DFT results

Crystal	Space group	System	Functional	Result
AgAlSe<sub>2</sub>	P3m1, trigonal	-1.5% [1-100] uniaxial strain	CHGNet 0.3.0 (machine-learned potential)	minimum optical phonon frequency ω<sub>min</sub> at the Γ point (imaginary modes negative) 22.23 cm^-1
ZrAgGa<sub>2</sub>	P4/mmm, tetragonal	-	TM	calculated electronic band gap 0.00 eV